Computed values

| Compound | Theory | Remark | Reaction threshold energy from thermochemistry at 0 K [eV] |
|---|---|---|---|
| dissociative electron attachment to gas-phase Mg(SiH3)Cl forming SiH3⁻ and MgCl | B2GP-PLYP-D3(BJ)//ωB97X-D3(BJ) | not checked against measurements | 1.22 |
| reaction PbBr3(g) + e⁻ → PbBr2⁺(g) + Br(g) + 2e⁻ | PBE0-D3(BJ)//ωB97X-D3(BJ) | not checked against measurements | 10.20 |